PBEsol+D3(BJ) run on half-Heusler MgCuSb, +1.5% isotropic strain within the (001) plane finished: D(E) averaged from about 0.2 eV below to about 0.2 eV above EF = 0.136 states/eV per atom, strain energy Es = 2.991 meV atom⁻¹
HSE06 run on monoclinic AgAu3Sn (No. 15) finished: D(E) averaged from about 0.2 eV below to about 0.2 eV above EF = 0.240 states/eV per atom
PBEsol run on monoclinic CdSnAs2 (No. 8) (remark: doubtful: it relaxed to a cell whose proportions differ from the given one's by over 8%) finished: D(E) averaged from about 0.2 eV below to about 0.2 eV above EF = 0.186 states/eV per atom, average vF = 3.809 10⁵ m/s
PBEsol run on tetragonal SrAu3Ga (No. 107) finished: D(E) averaged from about 0.2 eV below to about 0.2 eV above EF = 0.423 states/eV per atom